Computed values

YAsOCl (P-3m1); r2SCAN+rVV10; net magnetic moment μ 0.00 μB per atom
CrMnF6 (P-1); r2SCAN+U+rVV10; average volume per atom 11.5 Å^3/atom
Ti8HfC (Cmmm); DFT-r2SCAN; net magnetic moment μ 0.00 μB per atom
AuPtSe3 (P2/m); r2SCAN+rVV10; net magnetic moment μ 0.00 μB per atom
Ta2O4TeI (Cm); DFT-r2SCAN; average volume per atom 19.9 Å^3/atom
NH4PCl4 (P1); r2SCAN+D4; formation energy from the elements -0.72 eV atom⁻¹
Sn3CuCo2Hf3 (P3m1); DFT-r2SCAN; net magnetic moment μ 0.09 μB per atom
SmLiO2 (Pnma); DFT-PBEsol (remark: 4f moments left out); net magnetic moment μ 0.00 μB per atom
Zn4MgPm (F-43m); DFT-r2SCAN; formation energy from the elements -0.25 eV atom⁻¹
ZrCuBa2O5 (P4/mmm); DFT-PBEsol (remark: the magnetic order is undecided); largest site-resolved magnetic moment 0.54 Bohr magnetons; saturation magnetisation μ_0M_s 0.08 T; magnitude of the spin polarization at the Fermi level 16 %; lowest energy among non-FM spin configurations, referenced to FM 0.0 meV per magnetic atom
MnCaTeO6 (P312); r2SCAN+U; computed smallest direct band-gap energy E_g,dir 3.07 eV
NaOsMoO6 (P3); r2SCAN+U; net magnetic moment μ 0.00 μB per atom
Fr5I3BrCl (P4mm); r2SCAN+rVV10; average volume per atom 44.7 Å^3/atom
Cr3Rb2Te4 (Ibam); r2SCAN+rVV10; largest site-resolved magnetic moment 3.72 Bohr magnetons; saturation magnetisation μ_0M_s 0.48 T; magnitude of the spin polarization at the Fermi level 100 %; lowest energy among non-FM spin configurations, referenced to FM 27 meV per magnetic atom
RhCrCaO4 (P21/m); r2SCAN+U; formation energy from the elements -2.18 eV atom⁻¹
ZnPt3Ti3Sb2 (P3m1); DFT-r2SCAN; energy above the convex hull of competing phases 21 meV atom⁻¹